Calculated properties

| formula | space group | method | energy of mixing ΔE_mix (reference states: Cu2ZnSiS2Te2 and Cu2ZnSiSe2Te2, both in space group Fmm2) [meV per atom] |
|---|---|---|---|
| Cu2ZnSiSeSTe2 | Cm | DFT-LDA | -1.746 |